According to PBEsol, tetragonal KBiTi2O6 (space group P4mm, No. 99) (remark: without LO-TO splitting) has an ω_max(Γ) of 760 cm⁻¹.
According to PBEsol, monoclinic Tl2BaSn2Te4 (space group C2/m, No. 12) has an incompressibility of 28 GPa.
At the r2SCAN level, tetragonal AlB4N5 (space group I-4m2, No. 119) (biaxial ε_∥ = -2.25%, (001) plane) (remark: without LO-TO splitting) shows an ω_max(Γ) of 1253 cm⁻¹.
At the HSE06 level, orthorhombic ordered Sr0.25Ca0.75Te0.5S0.5 (space group Cmmm, No. 65) (biaxial ε_∥ = -0.75%, (001) plane) shows a computed minimum direct energy gap of 2.663 eV.
According to r2SCAN+D3(BJ), trigonal NbSnS2Se2 (space group P-3m1, No. 164) (+2.4% biaxial strain parallel to (0001), zero out-of-plane strain) has a DOS within ~0.2 eV of E_F of 0.400 states/eV per atom, an E_strain of 13.24 meV atom⁻¹ and a mean biaxial stress (tension positive) of 3.751 GPa.
According to v2-sregTM, HfZrS2Te2 (space group Cm) (+2% biaxial strain in the (100) plane) has a computed bandgap of 0.2 eV.
According to DD-r2SCANH+SOC, orthorhombic CsO (space group Cmce, No. 64) has a computed bandgap of 4.8 eV.
At the r2SCAN+SOC level, TaNb2Mo5 (space group I4/mmm) (-0.5% biaxial strain in the (001) plane) shows a computed bandgap of 0.0 eV.
According to r2SCAN, tetragonal TaRu (space group P4/nmm, No. 129) has an in-plane ρ_0 × λ (⊥ c) of 8.373 10⁻¹⁶ Ω m² and a ρλ along the c-axis of 18.61 10⁻¹⁶ Ω m².
According to HSE06, tetragonal RuIrNi2Si8 (space group P4/mmm, No. 123) has a volume of 14 Å³ per atom.
At the r2SCAN level, Ag2Al2SO3 (space group Pc) shows an E_form of -1.8 eV/atom.
At the AM05 level, Mg3Pd2Ag3 (space group P-62m) shows a volume of 17 Å³ per atom.
According to LDA, tetragonal Pd4Zn2CdSn (space group P4/mmm, No. 123) has a DOS within ~0.2 eV of E_F of 0.394 states/eV per atom.
According to MACE-MPA-0 (machine-learned potential), cubic AlN (space group F-43m, No. 216) (+2.25% [110]/[001] shear strain) has an E_strain of 2.787 meV atom⁻¹ and a shear component of the stress tensor of 3.720 GPa.
According to HSE06, orthorhombic WAlO4 (space group Cmmm, No. 65) (uniaxial strain ε = -3% along [001]) has a lowest ω_opt(Γ) (< 0 if imaginary) of 161.7 cm⁻¹.
According to PBEsol, marcasite FeS2 (space group Pnnm, No. 58) (biaxial ε_∥ = +0.75%, (001) plane) has a computed bandgap of 0.8 eV.
At the SevenNet-0 (machine-learned potential) level, rhombohedral LiLuSiCO6 (space group R3, No. 146) shows a maximum phonon frequency at Γ (simulation cell) of 1335 cm⁻¹.
At the HSE12 level, Au2In (space group Cmcm) (remark: without LO-TO splitting) shows an ω_max(Γ) of 140 cm⁻¹.
According to WC, rhombohedral LuGaO3 (space group R-3c, No. 167) has an E_form of -2.7 eV/atom.
At the WC level, orthorhombic Au3Cu5 (space group Cmmm, No. 65) (at 9 GPa) shows a DOS within ~0.2 eV of E_F of 0.282 states/eV per atom.
At the vdW-DF3-opt1 level, InGa3Te2S2 (space group P3m1) (at 1.5 GPa) shows a volume of 25 Å³ per atom.
According to PBEsol, hexagonal Mg3PdAl3Ge2 (space group P-62m, No. 189) (remark: without LO-TO splitting) has an ω_max(Γ) of 325 cm⁻¹.
According to SOGGA11, rhombohedral Pb3CdSe4 (space group R-3m, No. 166) has a volume of 27 Å³ per atom.
According to PET-OMat-S (machine-learned potential), hexagonal Ta2VN3 (space group P-62c, No. 190) has an incompressibility of 302 GPa.
According to r2SCAN, trigonal ordered Sc0.5Al0.5N (space group P3m1, No. 156) has a lowest ω_opt(Γ) (< 0 if imaginary) of 211.7 cm⁻¹, a Tr(κ_L)/3 at 300 K of 71.63 W/mK, a phonon thermal conductivity κ_ph in the plane normal to c at 300 K of 78.79 W/mK, a κ_L,c(300 K) of 57.31 W/mK and a direction-averaged lattice contribution to the thermal conductivity at 300 K with every element isotopically pure of 71.66 W/mK.
At the HSE06 level, monoclinic Ga6SbAs5 (space group Cm, No. 8) shows an E_form of -0.3 eV/atom.
At the LDA level, monoclinic ordered Sr0.5Ca1.5Ag3In (space group Pm, No. 6) (remark: doubtful: it includes the strain energy of another functional's geometry) shows an E_form of -0.3 eV/atom.
According to r2SCAN, CaPt2B2C (space group I4/mmm) (on the lattice of SrPt2B2C) has a phonon contribution to the basal-plane electrical resistivity at 300 K of 24.08 μΩ-cm, a phonon-limited electrical resistivity ρ_c at 300 K of 22.63 μΩ-cm, an electron-phonon coupling constant λ of 0.295 and a mean free path of electrons at 300 K of 14.86 nm.
At the PBEsol level, K2ZnSiS4 (space group I-4) shows a volume of 24 Å³ per atom.
At the r2SCAN+D3(BJ) level, BF2 (space group P21/c) (at 4 GPa) shows a lowest ω_opt(Γ) (< 0 if imaginary) of 22.14 cm⁻¹.
According to PBEsol, hexagonal Co4PtNi (space group P6/mmm, No. 191) (at 3 GPa) has a volume of 11 Å³ per atom.
At the HSE06 level, Ni2Al (space group I4/mcm) (at 8 GPa) shows a DOS within ~0.2 eV of E_F of 0.362 states/eV per atom.